{"formula": "O-Ti2NbAl", "xc": "r2SCAN", "electrical resistivity of a square nanowire 8 nm wide at 300 K (r2SCAN, with any SOC correction) [μΩ·cm]": 73.3, "τ_Drude (300 K, r2SCAN, SOC-corrected where applicable) [fs]": 9.3, "r2SCAN Ziman electron-phonon resistivity at 77 K, SOC-corrected where applicable [μΩ·cm]": 8.32, "ωp (r2SCAN + SOC correction, if any) [eV]": 2.82, "temperature coefficient of resistivity (TCR) due to electron-phonon scattering at 300 K [% per K]": 0.376, "maximum-to-minimum directional resistivity ratio from r2SCAN with any spin-orbit coupling correction": 1.41}
{"formula": "Tc2N", "sg": "P63/mmc", "xc": "r2SCAN", "electrical resistivity of a square nanowire 8 nm wide at 300 K (r2SCAN, with any SOC correction) [μΩ·cm]": 28.6, "electron momentum relaxation time at 300 K (Drude model) [fs]": 6.76, "r2SCAN Ziman electron-phonon resistivity at 77 K, SOC-corrected where applicable [μΩ·cm]": 2.15, "intraband plasma energy at the r2SCAN level [eV]": 5.35, "temperature coefficient of the phonon-limited resistivity at 300 K (r2SCAN, with any spin-orbit correction) [% per K]": 0.422, "maximum-to-minimum directional resistivity ratio from r2SCAN with any spin-orbit coupling correction": 1.14}
{"formula": "Ti6C2N", "sg": "P42/mnm", "xc": "r2SCAN", "electrical resistivity of a square nanowire 8 nm wide at 300 K (r2SCAN, with any SOC correction) [μΩ·cm]": 31.1, "τ_Drude (300 K, r2SCAN, SOC-corrected where applicable) [fs]": 12.6, "r2SCAN Ziman electron-phonon resistivity at 77 K, SOC-corrected where applicable [μΩ·cm]": 1.98, "ωp (r2SCAN + SOC correction, if any) [eV]": 3.75, "temperature coefficient of the phonon-limited resistivity at 300 K (r2SCAN, with any spin-orbit correction) [% per K]": 0.439, "maximum-to-minimum directional resistivity ratio": 1.52}
{"formula": "zeta-Ti4N3", "xc": "r2SCAN", "electrical resistivity of a square nanowire 8 nm wide at 300 K (r2SCAN, with any SOC correction) [μΩ·cm]": 44.4, "τ_Drude (300 K, r2SCAN, SOC-corrected where applicable) [fs]": 9.3, "r2SCAN Ziman electron-phonon resistivity at 77 K, SOC-corrected where applicable [μΩ·cm]": 2.39, "ωp (r2SCAN + SOC correction, if any) [eV]": 3.64, "temperature coefficient of the phonon-limited resistivity at 300 K (r2SCAN, with any spin-orbit correction) [% per K]": 0.458, "maximum-to-minimum directional resistivity ratio from r2SCAN with any spin-orbit coupling correction": 1.48}
{"formula": "Ti3Se", "sg": "Cmcm", "xc": "r2SCAN", "electrical resistivity of a square nanowire 8 nm wide at 300 K (r2SCAN, with any SOC correction) [μΩ·cm]": 109.9, "τ_Drude (300 K, r2SCAN, SOC-corrected where applicable) [fs]": 10.8, "r2SCAN Ziman electron-phonon resistivity at 77 K, SOC-corrected where applicable [μΩ·cm]": 10.65, "ωp (r2SCAN + SOC correction, if any) [eV]": 2.28, "temperature coefficient of the phonon-limited resistivity at 300 K (r2SCAN, with any spin-orbit correction) [% per K]": 0.380, "maximum-to-minimum directional resistivity ratio from r2SCAN with any spin-orbit coupling correction": 1.06}
{"formula": "TiV2C2", "sg": "Immm", "xc": "r2SCAN", "electrical resistivity of a square nanowire 8 nm wide at 300 K (r2SCAN, with any SOC correction) [μΩ·cm]": 22.3, "τ_Drude (300 K, r2SCAN, SOC-corrected where applicable) [fs]": 21.6, "r2SCAN Ziman electron-phonon resistivity at 77 K, SOC-corrected where applicable [μΩ·cm]": 1.17, "ωp (r2SCAN + SOC correction, if any) [eV]": 3.65, "temperature coefficient of resistivity (TCR) due to electron-phonon scattering at 300 K [% per K]": 0.468, "maximum-to-minimum directional resistivity ratio from r2SCAN with any spin-orbit coupling correction": 3.29}
{"formula": "Nb2MoRu", "sg": "Fm-3m", "xc": "r2SCAN", "electrical resistivity of a square nanowire 8 nm wide at 300 K (r2SCAN, with any SOC correction) [μΩ·cm]": 30.0, "τ_Drude (300 K, r2SCAN, SOC-corrected where applicable) [fs]": 19.2, "r2SCAN Ziman electron-phonon resistivity at 77 K, SOC-corrected where applicable [μΩ·cm]": 1.28, "ωp (r2SCAN + SOC correction, if any) [eV]": 4.74, "temperature coefficient of the phonon-limited resistivity at 300 K (r2SCAN, with any spin-orbit correction) [% per K]": 0.380, "maximum-to-minimum directional resistivity ratio": 1.00}
{"formula": "B2 MgAg", "xc": "r2SCAN", "electrical resistivity of a square nanowire 8 nm wide at 300 K (r2SCAN, with any SOC correction) [μΩ·cm]": 12.7, "τ_Drude (300 K, r2SCAN, SOC-corrected where applicable) [fs]": 17.6, "r2SCAN Ziman electron-phonon resistivity at 77 K, SOC-corrected where applicable [μΩ·cm]": 0.72, "ωp (r2SCAN + SOC correction, if any) [eV]": 8.63, "temperature coefficient of the phonon-limited resistivity at 300 K (r2SCAN, with any spin-orbit correction) [% per K]": 0.353, "maximum-to-minimum directional resistivity ratio": 1.00}
{"formula": "AlB2", "sg": "P6/mmm", "xc": "r2SCAN", "electrical resistivity of a square nanowire 8 nm wide at 300 K (r2SCAN, with any SOC correction) [μΩ·cm]": 12.4, "electron momentum relaxation time at 300 K (Drude model) [fs]": 14.6, "r2SCAN Ziman electron-phonon resistivity at 77 K, SOC-corrected where applicable [μΩ·cm]": 0.11, "intraband plasma energy at the r2SCAN level [eV]": 9.19, "temperature coefficient of the phonon-limited resistivity at 300 K (r2SCAN, with any spin-orbit correction) [% per K]": 0.551, "maximum-to-minimum directional resistivity ratio from r2SCAN with any spin-orbit coupling correction": 1.19}
{"formula": "Y2Rh3In", "sg": "P-3m1", "xc": "r2SCAN", "electrical resistivity of a square nanowire 8 nm wide at 300 K (r2SCAN, with any SOC correction) [μΩ·cm]": 53.4, "τ_Drude (300 K, r2SCAN, SOC-corrected where applicable) [fs]": 29.8, "r2SCAN Ziman electron-phonon resistivity at 77 K, SOC-corrected where applicable [μΩ·cm]": 3.44, "ωp (r2SCAN + SOC correction, if any) [eV]": 2.96, "temperature coefficient of resistivity (TCR) due to electron-phonon scattering at 300 K [% per K]": 0.351, "maximum-to-minimum directional resistivity ratio from r2SCAN with any spin-orbit coupling correction": 1.00}
{"formula": "Y3Zr2N4", "sg": "C2/m", "xc": "r2SCAN", "electrical resistivity of a square nanowire 8 nm wide at 300 K (r2SCAN, with any SOC correction) [μΩ·cm]": 68.1, "τ_Drude (300 K, r2SCAN, SOC-corrected where applicable) [fs]": 11.3, "r2SCAN Ziman electron-phonon resistivity at 77 K, SOC-corrected where applicable [μΩ·cm]": 4.80, "ωp (r2SCAN + SOC correction, if any) [eV]": 2.74, "temperature coefficient of the phonon-limited resistivity at 300 K (r2SCAN, with any spin-orbit correction) [% per K]": 0.428, "maximum-to-minimum directional resistivity ratio from r2SCAN with any spin-orbit coupling correction": 1.77}
{"formula": "LaPdCd2", "sg": "Cmcm", "xc": "r2SCAN", "electrical resistivity of a square nanowire 8 nm wide at 300 K (r2SCAN, with any SOC correction) [μΩ·cm]": 32.0, "electron momentum relaxation time at 300 K (Drude model) [fs]": 13.0, "r2SCAN Ziman electron-phonon resistivity at 77 K, SOC-corrected where applicable [μΩ·cm]": 6.59, "intraband plasma energy at the r2SCAN level [eV]": 3.47, "temperature coefficient of the phonon-limited resistivity at 300 K (r2SCAN, with any spin-orbit correction) [% per K]": 0.343, "maximum-to-minimum directional resistivity ratio from r2SCAN with any spin-orbit coupling correction": 2.93}
{"formula": "Sc3Rh4Al", "sg": "P4/mmm", "case": "spin-orbit: if heavy", "xc": "r2SCAN", "electrical resistivity of a square nanowire 8 nm wide at 300 K (r2SCAN, with any SOC correction) [μΩ·cm]": 18.4}
{"formula": "KBa2O", "sg": "Cmme", "xc": "r2SCAN", "electrical resistivity of a square nanowire 8 nm wide at 300 K (r2SCAN, with any SOC correction) [μΩ·cm]": 44.9, "τ_Drude (300 K, r2SCAN, SOC-corrected where applicable) [fs]": 32.6, "r2SCAN Ziman electron-phonon resistivity at 77 K, SOC-corrected where applicable [μΩ·cm]": 5.11, "ωp (r2SCAN + SOC correction, if any) [eV]": 2.48, "temperature coefficient of the phonon-limited resistivity at 300 K (r2SCAN, with any spin-orbit correction) [% per K]": 0.351, "maximum-to-minimum directional resistivity ratio": 1.51}
{"formula": "Sr2Ga3Al", "sg": "P-6m2", "xc": "r2SCAN", "electrical resistivity of a square nanowire 8 nm wide at 300 K (r2SCAN, with any SOC correction) [μΩ·cm]": 41.1, "τ_Drude (300 K, r2SCAN, SOC-corrected where applicable) [fs]": 11.5, "ρph(77 K) from Ziman's resistivity formula [μΩ·cm]": 5.25, "ωp (r2SCAN + SOC correction, if any) [eV]": 3.75, "temperature coefficient of the phonon-limited resistivity at 300 K (r2SCAN, with any spin-orbit correction) [% per K]": 0.359, "maximum-to-minimum directional resistivity ratio from r2SCAN with any spin-orbit coupling correction": 2.44}
{"formula": "D019 MoRh3", "sg": "P63/mmc", "xc": "r2SCAN", "electrical resistivity of a square nanowire 8 nm wide at 300 K (r2SCAN, with any SOC correction) [μΩ·cm]": 26.8, "τ_Drude (300 K, r2SCAN, SOC-corrected where applicable) [fs]": 10.3, "r2SCAN Ziman electron-phonon resistivity at 77 K, SOC-corrected where applicable [μΩ·cm]": 2.42, "ωp (r2SCAN + SOC correction, if any) [eV]": 4.92, "temperature coefficient of the phonon-limited resistivity at 300 K (r2SCAN, with any spin-orbit correction) [% per K]": 0.374, "maximum-to-minimum directional resistivity ratio from r2SCAN with any spin-orbit coupling correction": 1.02}
{"formula": "alpha-zirconium monosilicide", "xc": "r2SCAN", "electrical resistivity of a square nanowire 8 nm wide at 300 K (r2SCAN, with any SOC correction) [μΩ·cm]": 54.4, "τ_Drude (300 K, r2SCAN, SOC-corrected where applicable) [fs]": 30.6, "r2SCAN Ziman electron-phonon resistivity at 77 K, SOC-corrected where applicable [μΩ·cm]": 1.94, "ωp (r2SCAN + SOC correction, if any) [eV]": 2.85, "temperature coefficient of the phonon-limited resistivity at 300 K (r2SCAN, with any spin-orbit correction) [% per K]": 0.402, "maximum-to-minimum directional resistivity ratio from r2SCAN with any spin-orbit coupling correction": 1.07}
{"formula": "Al8Si", "sg": "I4/mmm", "xc": "r2SCAN", "electrical resistivity of a square nanowire 8 nm wide at 300 K (r2SCAN, with any SOC correction) [μΩ·cm]": 11.9, "τ_Drude (300 K, r2SCAN, SOC-corrected where applicable) [fs]": 9.5, "r2SCAN Ziman electron-phonon resistivity at 77 K, SOC-corrected where applicable [μΩ·cm]": 0.48, "ωp (r2SCAN + SOC correction, if any) [eV]": 10.83, "temperature coefficient of resistivity (TCR) due to electron-phonon scattering at 300 K [% per K]": 0.389, "maximum-to-minimum directional resistivity ratio from r2SCAN with any spin-orbit coupling correction": 1.03}
{"formula": "CoPdP", "sg": "P4/nmm", "xc": "r2SCAN", "electrical resistivity of a square nanowire 8 nm wide at 300 K (r2SCAN, with any SOC correction) [μΩ·cm]": 63.1, "τ_Drude (300 K, r2SCAN, SOC-corrected where applicable) [fs]": 31.9, "r2SCAN Ziman electron-phonon resistivity at 77 K, SOC-corrected where applicable [μΩ·cm]": 3.80, "ωp (r2SCAN + SOC correction, if any) [eV]": 2.52, "temperature coefficient of the phonon-limited resistivity at 300 K (r2SCAN, with any spin-orbit correction) [% per K]": 0.372, "maximum-to-minimum directional resistivity ratio": 1.17}
{"formula": "bct indium", "xc": "r2SCAN", "electrical resistivity of a square nanowire 8 nm wide at 300 K (r2SCAN, with any SOC correction) [μΩ·cm]": 18.0, "τ_Drude (300 K, r2SCAN, SOC-corrected where applicable) [fs]": 4.3, "r2SCAN Ziman electron-phonon resistivity at 77 K, SOC-corrected where applicable [μΩ·cm]": 2.43, "ωp (r2SCAN + SOC correction, if any) [eV]": 10.62, "temperature coefficient of the phonon-limited resistivity at 300 K (r2SCAN, with any spin-orbit correction) [% per K]": 0.337, "maximum-to-minimum directional resistivity ratio from r2SCAN with any spin-orbit coupling correction": 1.02}
{"formula": "Sc6As3Se2", "sg": "C2/m", "case": "spin-orbit: if heavy", "xc": "r2SCAN", "electrical resistivity of a square nanowire 8 nm wide at 300 K (r2SCAN, with any SOC correction) [μΩ·cm]": 51.7, "phonon-limited mass resistivity at 300 K [μΩ cm g/cm³]": 158.7}
{"formula": "Sc4GeS3", "sg": "Cmmm", "case": "spin-orbit: if heavy", "xc": "r2SCAN", "electrical resistivity of a square nanowire 8 nm wide at 300 K (r2SCAN, with any SOC correction) [μΩ·cm]": 31.0}
{"formula": "DyNi2Ga", "sg": "Pna21", "case": "spin-orbit: if heavy", "xc": "r2SCAN", "electrical resistivity of a square nanowire 8 nm wide at 300 K (r2SCAN, with any SOC correction) [μΩ·cm]": 84.5}
{"formula": "Zr2Be2Zn", "sg": "Cmmm", "xc": "r2SCAN", "electrical resistivity of a square nanowire 8 nm wide at 300 K (r2SCAN, with any SOC correction) [μΩ·cm]": 36.1, "τ_Drude (300 K, r2SCAN, SOC-corrected where applicable) [fs]": 10.3, "r2SCAN Ziman electron-phonon resistivity at 77 K, SOC-corrected where applicable [μΩ·cm]": 4.63, "ωp (r2SCAN + SOC correction, if any) [eV]": 3.84, "temperature coefficient of the phonon-limited resistivity at 300 K (r2SCAN, with any spin-orbit correction) [% per K]": 0.392, "maximum-to-minimum directional resistivity ratio": 1.55}